Simulation summary

Within PET-OMat-S (machine-learned potential), orthorhombic ordered Hf0.5Zr0.5Ag (space group Cmm2) is found to have a volume of 20.0 Å³ per atom. N-site Se (site 1 of 2) in γ-Nb4N3 (space group I4/mmm) (sublattice concentration 1/15) was studied in DFT-LDA, where its density of states within about 0.4 eV of the Fermi level equals 0.429 states/eV per atom. A neutral Ra monovacancy in tetragonal Ra2ZrO4 (space group I4/mmm) (35-atom supercell) was studied in mBEEF, where its net spin moment of the cell equals 2 μB and its largest spin moment on one atom equals 0.212 μB. TiCu5Au4 (space group C2/m) was studied in GGA-PBEsol, where its volume equals 14.1 Å³ per atom. Within r²SCAN, CdSe (space group Fm-3m) is found to have a density of states within about 0.4 eV of the Fermi level of 0.283 states/eV per atom. The (001) surface of NaIn2I3 (space group Immm) (21.5 Å film) was studied in DFT-LDA, where its ionization potential equals 4.72 eV. A neutral Ca monovacancy in rhombohedral Ca2Rh3As (space group R-3m) (24-atom supercell) was studied in HSE, where its density of states within about 0.4 eV of the Fermi level equals 0.392 states/eV per atom. Within optB88-vdW, Li substituting for Hg (site 3 of 3) in Cd2Hg3Zn2Te7 (space group P1) (1 in 6) (remark: doubtful: it includes the strain energy of another functional's geometry) is found to have a substitution energy of -1.19 eV.